First-principles data

Task: estimate the transition-state theory on optB88-vdW//r²SCAN+rVV10 (no better than guessing on published processes) result for the initial uptake of bis(2,4-dimethylpentadienyl)ruthenium after the inhibitor acetylacetone (enol) (100 Pa; a full layer wherever it stays) on bare Ru(0001) surface versus a methylated amorphous SiO2 surface used to model SiOCH, with 2.8 Si-CH3 and 1.4 OH per nm² (precursor at 10 Pa) (remark: r2SCAN+rVV10 missed its lab check on sticking probabilities; first steps on ideal surfaces, not a film's selectivity; one patch of a glass that a learned potential made; the slab may have a lower form; this approach missed its lab check on selectivity; uptake on Ru(0001) may be too high; uptake on SiOCH may be too low).
Answer: lg of the substrate-to-substrate uptake rate ratio, Ru(0001) divided by SiOCH, T = 150 °C 0.9, lg of the substrate-to-substrate uptake rate ratio, Ru(0001) divided by SiOCH, T = 250 °C 0.2 and lg of the substrate-to-substrate uptake rate ratio, Ru(0001) divided by SiOCH, T = 350 °C -0.1